| Compound | Symmetry | Case | observed | Functional | Result |
|---|---|---|---|---|---|
| CdAl4P4Se | R3m, rhombohedral | - | - | DFT-r2SCAN | electron-phonon coupling λ with 0.05 holes per atom in r2SCAN 0.267; logarithmic mean energy of the phonons that couple with 0.05 holes per atom in r2SCAN 19.7 meV; superconducting temperature by anisotropic theory with 0.05 holes per atom in r2SCAN 0.0 K; superconducting temperature with 0.05 holes per atom in r2SCAN 0.0 K |
| Rb2Li2SiO4 | P-1, triclinic | - | - | DFT-r2SCAN | theoretical band gap 4.78 eV |
| Ga2Te2Se | Cc, monoclinic | - | - | strained cells' stresses (r²SCAN+rVV10) | longitudinal modulus, as AMSET was given it 56 GPa |
| Rb2GeSe3 | C2/m | - | - | DFT-HSE06 | theoretical least direct gap 2.61 eV; density 3.70 g/cm³; energy above competing phases -21 meV/atom |
| Pd4Au3Ga | P4/mmm, tetragonal | - | - | r²SCAN+rVV10 | shear modulus 37 GPa; Young's modulus 103 GPa |
| MAX-phase Ti2GaC | - | - | - | DFT-r2SCAN | density 5.41 g/cm³; energy above competing phases -18 meV/atom; cohesive energy 5.80 eV/atom; states at Fermi level 0.31 per eV per atom |
| Ba4Nb25O40 | P2/m | (001) surface | - | DFT-PBEsol | work function 4.44 eV |
| Na2MgGeO4 | Pc, monoclinic | - | - | DFT-HSE06 | magnetic moment 0.00 μB per atom |
| SrCa3O4 | Pm-3m | - | - | DFT-r2SCAN | magnetic moment 0.00 μB per atom |
| AgMgGaSe3 | Cm, monoclinic | - | - | r²SCAN, of the electrons alone, at long wavelengths | birefringence 0.061; refractive index 2.511 |
| magnesium orthotellurate (Mg3TeO6) | R-3, rhombohedral | - | - | AMSET (on r²SCAN's bands) | mobility of electrons in the photodiode 110.9 cm²/(V s); mobility of holes in the photodiode 3.8 cm²/(V s) |
| Pb4SnTeS4 | R3m, rhombohedral | - | - | HSE06+D3 | formation energy -0.53 eV per atom |
| α-selenious anhydride | - | - | - | DFT-HSE06 | theoretical least direct gap 5.34 eV |
| CaVO2 | R-3m, rhombohedral | - | - | derived from Berry phases for the Born charges (r²SCAN+U) | largest principal Born charge of V 1.89 e |
| Magnéli phase purple tungsten oxide | - | - | density = 7.7 g/cm³ (single crystal, whiskers) | DFT-r2SCAN | density 7.70 g/cm³; energy above competing phases -2 meV/atom; cohesive energy 6.52 eV/atom; states at Fermi level 0.18 per eV per atom |
| (20-1)-oriented Hf2CuGe2 surface | C2/m, monoclinic | - | - | DFT-r2SCAN | work function 4.46 eV |
| Zr2SnN | P63/mmc | - | - | DFT-r2SCAN | formation energy -1.22 eV per atom |
| NbPt6Ga | P4/mmm, tetragonal | - | - | DFT-r2SCAN | formation energy -0.61 eV per atom |
| CaFe3O5 | Cmcm | - | - | r²SCAN+U | density 4.95 g/cm³; energy above competing phases -3 meV/atom |
| Sn3Te4 | R-3m, rhombohedral | - | - | DFT-r2SCAN | density 6.25 g/cm³; states at Fermi level 0.50 per eV per atom |
| zinc-blende CdS | F-43m | - | CdS (P63mc): static permittivity = 9.1 | DFT-r2SCAN | static dielectric constant 9.1 |
| ZnInAsTe | I212121, orthorhombic | - | - | DFT-r2SCAN | shear modulus 26 GPa; Young's modulus 67 GPa |
| (10-12)-oriented InHf3N2 surface | P63/mmc, hexagonal | - | - | DFT-r2SCAN | work function 3.48 eV |
| chalcopyrite BeGeP2 | - | - | - | r²SCAN, at 300 K with vibrations | volume at 300 K with vibrations by r2SCAN 17.63 Å³ per atom |